reaction Ti(N(CH3)2)2(NH3)Cl* → Ti(N(CH3)2)2Cl* + NH3* on N/Ti-terminated TiN(100); RPBE//rev-vdW-DF2 (remark: no saddle was found on the path); E<sub>max</sub>(proposed path) − E(adsorbed reactant): 0.51 eV
CH<sub>3</sub>CHCH(ads) → CH<sub>3</sub>CCH(ads) + H(ads) on the Mo(321) surface; optB88-vdW//rev-vdW-DF2 (remark: the same calculation in rev-vdW-DF2 missed its lab check; no saddle was found on the path); E<sub>max</sub>(proposed path) − E(adsorbed reactant): 0.10 eV
surface reaction Al(CH<sub>2</sub>CHCH<sub>2</sub>)(CH<sub>3</sub>)_ads → Al(CH<sub>3</sub>)_ads + CH<sub>2</sub>CHCH<sub>2</sub>_ads at the Al/Ni-terminated (110) surface of NiAl; rev-vdW-DF2 (remark: this method missed its lab check; no saddle was found on the path); E<sub>max</sub>(proposed path) − E(adsorbed reactant): 0.20 eV
the reaction Ir(EtCp)(chd)* → Ir(EtCp)* + chd* on Ir(211), chd: 1,3-cyclohexadiene; optB88-vdW//rev-vdW-DF2 (remark: the same calculation in rev-vdW-DF2 missed its lab check; no saddle was found on the path); E<sub>max</sub>(proposed path) − E(adsorbed reactant): 0.73 eV; top of the proposed energy profile, with the gas-phase reactant as the zero of energy: -4.11 eV
reaction Ti(CH3)Cp2* → TiCp2* + CH3* on Si-terminated C54-TiSi2(111); RPBE//rev-vdW-DF2 (remark: no saddle, as the path falls straight to the products); E<sub>max</sub>(proposed path) − E(adsorbed reactant): 0.36 eV
Al(C<sub>2</sub>H<sub>5</sub>)<sub>2</sub>(CH<sub>3</sub>O)(ads) → Al(C<sub>2</sub>H<sub>5</sub>)(CH<sub>3</sub>O)(ads) + C<sub>2</sub>H<sub>5</sub>(ads) on Al<sub>3</sub>Ta(110) with Al termination; rev-vdW-DF2 (remark: this method missed its lab check; an earlier saddle may be higher; no saddle, and the path may rise further; the top lies below the separated reactants or products); E<sub>max</sub>(proposed path) − E(adsorbed reactant): -0.04 eV; top of the proposed energy profile, with the gas-phase reactant as the zero of energy: -2.19 eV
elementary step RuH(PF<sub>3</sub>)<sub>4</sub>* → RuH(PF<sub>3</sub>)<sub>3</sub>* + PF<sub>3</sub>* on the Ru/Si-terminated (110) surface of RuSi in the CsCl structure type; r2SCAN+rVV10//rev-vdW-DF2 (remark: the same calculation in rev-vdW-DF2 missed its lab check; no saddle was found on the path); E<sub>max</sub>(proposed path) − E(adsorbed reactant): 0.27 eV
the reaction Si2H6* → SiH3SiH2* + H* on Ni/Si-terminated NiSi(111); rev-vdW-DF2 (remark: this method missed its lab check; no saddle was found on the path; the top lies below the separated reactants or products); E<sub>max</sub>(proposed path) − E(adsorbed reactant): -0.01 eV; top of the proposed energy profile, with the gas-phase reactant as the zero of energy: -0.46 eV